DFT results

Within DFT-r2SCAN, SiSn (P3m1, no. 156) is found to have a formation energy of 0.16 eV/atom. Within r²SCAN+rVV10, ScZrFeGe$_{2}$ (C2/m, no. 12) is found to have a formation energy of -0.65 eV/atom. Zn$_{5}$Se$_{4}$Te (Immm, no. 71) was studied in DFT-PBEsol, where its formation energy equals -0.35 eV/atom. TaNb2VO10 (Cm) was studied in DFT-PBEsol, where its formation energy equals -2.65 eV/atom. Within DFT-r2SCAN, NiSbSn (R$\bar{3}$m, no. 166) (remark: doubtful: it includes the strain energy of another functional's geometry) is found to have a formation energy of -0.05 eV/atom. Within vdW-DF-cx, SbIr7 (Fm-3m) (remark: doubtful: it includes the strain energy of another functional's geometry) is found to have a formation energy of 0.07 eV/atom. ZrRuCoGa (F$\bar{4}$3m, no. 216) was studied in AM05 (remark: doubtful: it includes the strain energy of another functional's geometry), where its formation energy equals -0.52 eV/atom. SnPb$_{6}$Si (Amm2, no. 38) was studied in PET-OMAD-S (machine-learned potential), where its formation energy equals 0.13 eV/atom. Within DFT-PBEsol, In3GaBSb5 (R3m) is found to have a formation energy of 0.17 eV/atom. Within DFT (LDA), Ga2Al4AsSb5 (P3m1) is found to have a formation energy of -0.18 eV/atom. CaPbTi2O6 (Amm2) was studied in DFT-r2SCAN, where its formation energy equals -3.00 eV/atom. Within DFT-HSE06, Sr$_{2}$Ag$_{2}$PtO$_{2}$Se$_{2}$ (I4/mmm, no. 139) (remark: doubtful: it includes the strain energy of another functional's geometry) is found to have a formation energy of -1.26 eV/atom.